Simulation summary

ZnCdTiSnO6 in #146 by LDA (remark: doubtful: it includes the strain energy of another functional's geometry) => Cd2TiSnO6–Zn2TiSnO6 mixing energy (R3 endmembers as reference) 3.237 meV/atom